Simulation summary

CaAuAl4Ge2 (space group R-3m), (10-11) surface, ending in half a plane of Ca over Al by DFT-r2SCAN => work function Φ 3.68 eV
MgCuAl2 (space group Cmcm), (001) surface, ending in Al over Al by DFT-r2SCAN => work function Φ 4.27 eV